formula  symmetry  case  theory  surface energy [J/m²]
PdNi3  R-3m, rhombohedral  (11-20) surface plane, 6.4 Å thick layer  DFT (PBEsol)  2.2
CuAu-type LiBi  -  (110) surface plane, 21.3 Å thick layer  PET-MAD-S 1.6 (machine-learned potential)  0.4